DFT results

compound	case	functional	remark	result
amorphous TiO<sub>2</sub> with 4.1 OH/nm²	reaction O-H* + Hf(NMe2)4 → O-Hf(NMe2)3* + HNMe2 (Hf(NMe2)4 = tetrakis(dimethylamido)hafnium), 10 Pa gas pressure, 1.46 nm² cell	transition-state theory on optB88-vdW//r2SCAN+rVV10	r2SCAN+rVV10 missed its lab check on sticking probabilities; one patch of a glass that a learned potential made	decadic logarithm of the reverse reaction rate constant, k in s⁻¹, at 250 °C 3.4; log10 of the reactive sticking coefficient at 250 °C 0.0
clean Ru(0001)	reaction HfCp(NMe2)3 → C11H22HfN3* + H* (by C-H scission; HfCp(NMe2)3 = (cyclopentadienyl)tris(dimethylamido)hafnium) at a full inhibitor layer of butanal (bound by butanal → C4H7O* + ½ H2; 3.8 per nm²), 10 Pa gas pressure, 1.57 nm² cell	transition-state theory on optB88-vdW//r2SCAN+rVV10	not checked against measurements; a product has no bond to the surface, and might desorb; an unconfirmed saddle; with estimated vibrations	decadic logarithm of the reverse reaction rate constant, k in s⁻¹, at 250 °C 7.1
amorphous Si<sub>3</sub>N<sub>4</sub>, surface groups: 4.3 NH<sub>2</sub>/nm² + 4.3 NH/nm²	reaction N-H* + SiH2I2 → N-SiH2I* + HI, 10 Pa gas pressure, 1.16 nm² cell	transition-state theory on HSE06-D3(BJ)//r2SCAN+rVV10	r2SCAN+rVV10 missed its lab check on sticking probabilities; its edge-sharing tetrahedra may be unusually reactive; one patch of a glass that a learned potential made; the adsorbed by-product has given its proton to another atom; the slab has a lower form	decadic logarithm of the reverse reaction rate constant, k in s⁻¹, at 250 °C 2.7
amorphous Al2O3 with 7.2 OH per nm²	reaction O-H* + Ru(cymene)(chd) → O-Ru(cymene)(chd·H)* (Ru(cymene)(chd) = (1,3-cyclohexadiene)(p-cymene)ruthenium), 1.11 nm² cell, gas at 10 Pa	transition-state theory on ωB97M-V//r2SCAN+rVV10	r2SCAN+rVV10 missed its lab check on sticking probabilities; a lower path may exist; crowded by its periodic images; one patch of a glass that a learned potential made; the saddle may be that of another motion; the slab has a lower form	decadic logarithm of the reverse reaction rate constant, k in s⁻¹, at 250 °C 10.9
clean W(110)	reaction HfCp(NMe2)3 → C11H22HfN3* + H* (by C-H scission; HfCp(NMe2)3 = (cyclopentadienyl)tris(dimethylamido)hafnium) at a full inhibitor layer of methanesulfonic acid (bound by MeSO3H → CH3SO3* + ½ H2; 6.1 per nm²), 10 Pa gas pressure, 1.48 nm² cell	transition-state theory on rev-vdW-DF2//r2SCAN+rVV10	not checked against measurements; a product has no bond to the surface, and might desorb; an inhibitor lifts off the surface, over an unknown barrier; an unconfirmed saddle; includes a rearrangement of the surface; the inhibitors move aside, over an unknown barrier; with estimated vibrations	decadic logarithm of the reverse reaction rate constant, k in s⁻¹, at 250 °C 5.3
bare (100) face of TiN	reaction benzaldehyde → C7H5O* + H* (by C-H scission, on the surface's metal atoms), 10 Pa gas pressure, 1.16 nm² cell	transition-state theory on r2SCAN+rVV10	this method missed its lab check on sticking probabilities; the product is barely a minimum	decadic logarithm of the reverse reaction rate constant, k in s⁻¹, at 250 °C 12.7
clean Mo(110)	reaction Ru(C6H6)(chd) → Ru(C6H6)* + chd* (Ru(C6H6)(chd) = (benzene)(1,3-cyclohexadiene)ruthenium), 10 Pa gas pressure, 1.12 nm² cell	transition-state theory on optB88-vdW//r2SCAN+rVV10	r2SCAN+rVV10 missed its lab check on sticking probabilities; from a constrained structure, not a true saddle; with estimated vibrations	decadic logarithm of the reverse reaction rate constant, k in s⁻¹, at 250 °C 3.0
amorphous HfO2 with 6.7 OH per nm²	reaction O-H* + HfCp(NMe2)3 → O-Hf(C5H5)(NMe2)2* + HNMe2 (HfCp(NMe2)3 = (cyclopentadienyl)tris(dimethylamido)hafnium) at a full inhibitor layer of bis(dimethylamino)dimethylsilane (bound by SiMe2(NMe2)2 + H* → SiC4H12N* + C2H7N; 1.7 per nm²), 1.19 nm² cell, gas at 10 Pa	transition-state theory on ωB97M-V//r2SCAN+rVV10	not checked against measurements; a product has no bond to the surface, and might desorb; a surface atom is drawn up, over an unknown barrier; one patch of a glass that a learned potential made; with estimated vibrations	decadic logarithm of the reverse reaction rate constant, k in s⁻¹, at 250 °C 4.9
2×1-reconstructed Si(100) with both atoms of each dimer terminated by one H apiece	reaction Si-H* + Ru(cymene)(chd) → Si-Ru(cymene)(chd·H)* (Ru(cymene)(chd) = (1,3-cyclohexadiene)(p-cymene)ruthenium), 10 Pa gas pressure, 1.18 nm² cell	transition-state theory on optB88-vdW//r2SCAN+rVV10	r2SCAN+rVV10 missed its lab check on sticking probabilities; a lower path may exist; the path runs on past a lower product; the saddle covers only part of the step; with estimated vibrations	decadic logarithm of the reverse reaction rate constant, k in s⁻¹, at 250 °C 0.5
clean Cu(111)	reaction Hf(MeCp)2Me(OMe) → Hf(MeCp)2(OMe)* + Me* (Hf(MeCp)2Me(OMe) = methoxo(methyl)bis(methylcyclopentadienyl)hafnium) at a full inhibitor layer of 3-hexyne (bound by hexyne → C6H9* + ½ H2; 2.7 per nm²), 10 Pa gas pressure, 1.48 nm² cell	transition-state theory on rev-vdW-DF2//r2SCAN+rVV10	not checked against measurements; a product has no bond to the surface, and might desorb; an unconfirmed saddle; the inhibitors move aside, over an unknown barrier; with estimated vibrations	decadic logarithm of the reverse reaction rate constant, k in s⁻¹, at 250 °C 0.4
amorphous SiO<sub>2</sub> with 4.1 OH/nm²	reaction O-H* + RuCp2 → O-Ru(C5H5)* + CpH (RuCp2 = bis(cyclopentadienyl)ruthenium), 10 Pa gas pressure, 1.45 nm² cell	transition-state theory on HSE06-D3(BJ)//r2SCAN+rVV10	r2SCAN+rVV10 missed its lab check on sticking probabilities; includes a surface proton's move; one patch of a glass that a learned potential made; the reference surface relaxed to a lower form; the slab has a lower form	decadic logarithm of the reverse reaction rate constant, k in s⁻¹, at 250 °C 12.1
Cu<sub>2</sub>O(100) model of the Cu native oxide, with 5.6 bridging OH sites per nm²	reaction Ru(cymene)(chd) → Ru(cymene)* + chd (with one of the surface's OH pulled off it and onto the Ru in the product's settled form; Ru(cymene)(chd) = (1,3-cyclohexadiene)(p-cymene)ruthenium), 10 Pa gas pressure, 1.43 nm² cell	transition-state theory on optB88-vdW//r2SCAN+rVV10	r2SCAN+rVV10 missed its lab check on sticking probabilities; a higher saddle may lie on the way; a lower path may exist; the saddle may be that of another motion; with estimated vibrations	decadic logarithm of the reverse reaction rate constant, k in s⁻¹, at 250 °C 2.4; log10 of the reactive sticking coefficient at 250 °C -17.4
4H-SiC(0001), with one H on each top Si atom	reaction Si-H* + MoOCl4 → Si-(MoOCl4·H)*, 0.98 nm² cell, gas at 10 Pa	transition-state theory on rev-vdW-DF2//r2SCAN+rVV10	this method missed its lab check on sticking probabilities; on the hexagonally stacked one of this polytype's two terraces	decadic logarithm of the reverse reaction rate constant, k in s⁻¹, at 250 °C -1.0